compound & system & method & remark & reaction energy (each species adsorbed separately) [eV] \\
\hline
the reaction Ir(hfac)(CO)* → Ir(CO)* + hfac* on Ir(211) & hfac: hexafluoroacetylacetonate & r²SCAN+rVV10//rev-vdW-DF2 & this method puts whole depositions too far uphill & -0.33 \\
the reaction SiN* → N* + Si* on Ru(10-15) & - & RPBE//rev-vdW-DF2 & not checked against measurements & -0.65 \\